First-principles data

gaseous CoCp(vtms)⁻, anion of: (cyclopentadienyl)(vinyltrimethylsilane)cobalt; ωB97M-V//ωB97X-D3(BJ); multiplicity of the electronic ground state 2
gaseous Ru(cyclo[CH2CH2CHCHCH2CHCHCH])(CH2CHCH2)2; ωB97M-V//ωB97X-D3(BJ); ground-state spin multiplicity (2S+1) 2
gaseous MoCl(NCMe)2⁺, rearranged, cation of: bis(acetonitrile)chloromolybdenum; ωB97M-V//ωB97X-D3(BJ); multiplicity of the electronic ground state 5
gaseous Sc(CH3NC(CH2)NCH3)Cp2; ωB97M-V//ωB97X-D3(BJ); ground-state spin multiplicity (2S+1) 2
gaseous Mn(CH3S)Cp; ωB97M-V//ωB97X-D3(BJ); ground-state spin multiplicity (2S+1) 6
gaseous IrH(CH3O)Cl3; ωB97M-V//ωB97X-D3(BJ); ground-state spin multiplicity (2S+1) 3
gaseous Nb(CH2)(CH3)2Cl2; ωB97M-V//ωB97X-D3(BJ) (remark: a species has a lower, rearranged form); ground-state spin multiplicity (2S+1) 2
gaseous Co(CH3CH(CH3)O)(acac), acac: acetylacetonate; ωB97M-V//ωB97X-D3(BJ); ground-state spin multiplicity (2S+1) 4